Computed values

Calculations on Mg3CdO4 in No. 221 with PBE+D3(BJ) (remark: doubtful: it includes the strain energy of another functional's geometry) yield an energy of mixing ΔE_mix (reference states: MgO and CdO, both in space group Fm-3m) of 132.5 meV atom⁻¹.
With revTPSS, we obtain for MgCdO2 in P4/mmm an energy of mixing ΔE_mix (reference states: MgO and CdO, both in space group Fm-3m) of 146.7 meV atom⁻¹.